Calculated properties

According to DFT (PBEsol), tetragonal BeAg2HfS4 (space group I-42m) (remark: without LO-TO splitting) has a top optical phonon of 478 cm-1.